Simulation summary

crystal, case, method, remark, result
"bare NiSi(010), in the setting Pnma, whose b is the shortest axis", "Si atom (bonded to H and 3 C) of intact adsorbed SiHMe3, coverage 0.89 per nm²", PBEsol ΔSCF on r²SCAN+rVV10 geometries, "its lab check passed, but had no case like this; the thin slab distorts; the surface is metastable, as it has a lower form", "core-level Si 2p3/2 binding energy (from the Fermi level, calibrated to one measured line) 100.41 eV; core-level Si 2p3/2 binding-energy shift (relative to the substrate's own line) 0.64 eV"
In in place of one Al atom 4.3 Å below the Al/Rh-terminated RhAl(110) surface, -, r²SCAN+rVV10 on rescaled rev-vdW-DF2 geometries, the same calculation in rev-vdW-DF2 missed its lab check on pure metals, "substitution energy (In taken from gaseous InH3 minus 3/2 H2, Al returned to solid Al) -0.05 eV"
amorphous In-Ga-Zn oxide (In:Ga:Zn = 1:3:2), "O atom (bonded to 1 Ga and 2 Zn; 3.70 Å from the defect) at an O vacancy holding one H (charge +1; as H on metal; the missing O was bonded to 2 Ga and 1 Zn; nearest metals Ga at 1.7 Å, Zn at 1.9 Å, Ga at 2.1 Å, Ga at 2.9 Å and In at 3.5 Å)", HSE06 on r²SCAN geometries, such values missed their lab check; a learned potential made the glass, quadrupole coupling C_Q of ¹⁷O 4.61 MHz
rutile-phase TiO₂ containing 1 Al in place of Ti and 1 F in place of O per 8 formula units, "most stable configuration found, cell and ions fully relaxed, Cm symmetry, ideal rutile axes (a ≤ b)", DFT-PBEsol, not checked against measurements; undoped rutile TiO2 comes out much too soft; includes local shifts around the defects, mean polar displacement of Ti along a 0.015 Å; mean polar displacement of Ti along b 0.015 Å; mean polar displacement of Ti along c 0.057 Å
a Si vacancy near the interface of Si4O5N2 on Si(001), "8.9 Å into the Si from interface 2, at a site bonded to 4 Si", hybrid DFT (HSE06), one site in one model, "net spin moment (charge state +2) 0.00 μB; shortest distance across the vacancy, Si-Si (charge state +2) 4.01 Å"
gaseous Rh(OH)3, name: trihydroxorhodium, ωB97X-D3(BJ), -, zero-point energy 1.157 eV; lowest harmonic wavenumber 160 cm-1; highest harmonic wavenumber 3806 cm-1
"hydrogenated amorphous silicon carbide (a-SiC:H, 42 at.% H, Si₄₀C₄₄H₆₀ cell)", "reaction Si-Si + HF → Si-F + H-Si of one molecule with one Si-Si bond, avg. over 3 typical bond sites", r²SCAN on r²SCAN+rVV10 geometries, "barely checked against measurements; the glass is a bond-switching model; probably about 0.2 eV too low, to judge by coupled cluster on molecules; many such bonds gave no path; at some sites the attacked bond doesn't fully break", transition-state energy (relative to the free gas and the empty glass) 1.78 eV; activation barrier (from the molecule's lowest state beside the bond) 2.07 eV
amorphous Ga-Zn oxide (Ga:Zn = 2:1), "Zn atom (bonded to 4 O; to 5 O without the defect; 2.49 Å from the defect) at an O vacancy holding two H (charge 0; as two H on metals; the missing O was bonded to 3 Ga; nearest metals Ga at 1.6 Å, Ga at 2.2 Å, Ga at 3.1 Å, Zn at 3.2 Å and Ga at 3.3 Å)", HSE06 on r²SCAN geometries, such values missed their lab check; a learned potential made the glass, quadrupole coupling C_Q of ⁶⁷Zn -22.0 MHz